crystal; case; theory; remark; core-level N 1s binding-energy shift (relative to N bonded to 2 C and Hf in gaseous Hf(NEtMe)4) [eV]
siloxane-terminated α-quartz SiO₂(0001) surface; "N atom (in C3H8N; bonded to 2 C, and to 2 Si of the surface) of the adsorbed product of the step Hf(NEtMe)4 → Hf(NEtMe)3* + NEtMe*, adsorption density 0.70 nm⁻²"; PBEsol ΔSCF on r2SCAN+rVV10 geometries; "not checked against measurements; the product may have lower forms"; 3.38